Simulation summary

GGA-PBE run on ordered In0.25Ga0.75Se, germanium at the indium position (Ge_{In}) in a sheet, 1 in 4 finished: work function = 4.17 eV